First-principles data

Cd3Se4TeZn2 in Imm2, #44, Ga on the Cd site by a hydrogen-like model (on r²SCAN+rVV10's band mass) (remark: a hydrogen-like estimate) => deepest defect level from the nearest band edge (HSE06) 0.01 eV, E_C − E_D for Ga (HSE06) 0.01 eV
Mg3O4Zn in Pm-3m, #221, P on the Mg site by the study of a defect in HSE06 (with r²SCAN's lattice and size correction) => deepest defect level from the nearest band edge (HSE06) 1.66 eV
Mg5CdS6 in C2/m, Sb on Cd's site by the study of a defect in HSE06 (with r²SCAN's lattice and size correction) => deepest defect level from the nearest band edge (HSE06) 0.46 eV
BaO12Sr3Ti4 in I4mm, #107, Ti-on-Sr antisite by the study of a defect in HSE06 (with r²SCAN's lattice and size correction) => deepest defect level from the nearest band edge (HSE06) 0.68 eV